Calculated properties

Within DFT-r2SCAN, the (10-10) surface of Zr3Co2PdAl3 (P-62m) (6.0 Å film) is found to have a surface energy of 2.29 J/m2. The (100) surface plane of YPd₇Si₂ (I4/mmm) (6.0 Å film) was studied in r2SCAN+D3(BJ) (remark: doubtful: it includes the strain energy of another functional's geometry), where its surface energy equals 1.93 J/m2. The (100) surface of SrLa4Te5 (I4/mmm) (6.8 Å film) was studied in MACE-MPA-0 (machine-learned potential), where its surface energy equals 0.63 J/m2. The (110) surface plane of HfFeIrGa (F4̄3m) (6.5 Å film) was studied in PET-OMat-S (machine-learned potential), where its surface energy equals 1.87 J/m2. Within PET-OMat-S (machine-learned potential), the (110) surface plane of Ti₃Ru (Fm3̄m) (8.8 Å film) is found to have a surface energy of 1.66 J/m2. The (001) surface plane of Au₃Ag₄Sn₂ (C2/m) (16.7 Å film) was studied in DFT-HSE06 (remark: doubtful: it includes the strain energy of another functional's geometry), where its surface energy equals 0.88 J/m2. Within DFT-PBEsol, the (110) surface plane of TiVO₄ (C222₁) (13.8 Å film) is found to have a surface energy of 0.69 J/m2. The (100) surface plane of MoIr₂Co (I4/mmm) (7.6 Å film) was studied in SevenNet-0 (machine-learned potential), where its surface energy equals 2.61 J/m2. The (112̄0) surface plane of Co₄PtNi₂ (R3m) (6.4 Å film) was studied in DFT (LDA) (remark: doubtful: it includes the strain energy of another functional's geometry), where its surface energy equals 3.02 J/m2. The (101̄0) surface plane of Ba₂Pt₃Zn₆ (P6̄2m) (13.5 Å film) was studied in r2SCAN+SOC (remark: doubtful: it includes the strain energy of another functional's geometry), where its surface energy equals 0.70 J/m2. The (010) surface plane of AuAl (Pnma) (5.3 Å film) was studied in DFT-r2SCAN, where its surface energy equals 1.12 J/m2. The (110) surface plane of Sc₃BC₃ (P4/mmm) (7.0 Å film) was studied in SevenNet-l3i5 (machine-learned potential), where its surface energy equals 1.14 J/m2. The (001) surface plane of V₂Pt (I4/mmm) (11.8 Å film) was studied in DFT-r2SCAN, where its surface energy equals 3.46 J/m2. Within DFT-PBEsol, the (101̄0) surface plane of YCuZn (P6̄2m) (12.2 Å film) is found to have a surface energy of 1.63 J/m2. Within DFT-PBEsol, the (112̄0) surface plane of V₄ZnAlC₂ (P6̄m2) (4.3 Å film) is found to have a surface energy of 2.91 J/m2. The (101̄0) surface plane of Y₂Zn₆Ge₃ (P6̄2m) (19.4 Å film) was studied in vdW-DF-cx (remark: doubtful: it includes the strain energy of another functional's geometry), where its surface energy equals 1.39 J/m2. The (112̄0) surface plane of FeCo₂Ni₄ (R3m) (4.9 Å film) was studied in DFT-r2SCAN, where its surface energy equals 2.47 J/m2. The (100) surface plane of Zr₅Cu₂Al (I4/mmm) (8.6 Å film) was studied in PET-MAD-S 1.6 (machine-learned potential), where its surface energy equals 1.76 J/m2. The (100) surface of Y4InSe3 (I4/mmm) (14.5 Å film) was studied in DFT (LDA) (remark: doubtful: it includes the strain energy of another functional's geometry), where its surface energy equals 0.80 J/m2. Within r2SCAN+SOC, the (110) surface plane of IrRhIn₂ (Fm3̄m) (11.3 Å film) is found to have a surface energy of 1.17 J/m2. The (100) surface plane of Cs₂NiBr₅ (I4mm) (11.3 Å film) was studied in r2SCAN+rVV10 (remark: doubtful: it includes the strain energy of another functional's geometry), where its surface energy equals 0.20 J/m2. The (11-20) surface of BaPd2Ga (P63/mmc) (8.8 Å film) was studied in HSEsol (remark: doubtful: it includes the strain energy of another functional's geometry), where its surface energy equals 0.90 J/m2. Within r2SCAN+rVV10, the (010) surface plane of Zr₈N₂O (C2/m) (7.6 Å film) is found to have a surface energy of 2.36 J/m2. The (100) surface plane of LaCoGeN (P4/nmm) (3.8 Å film) was studied in DFT-r2SCAN, where its surface energy equals 1.26 J/m2.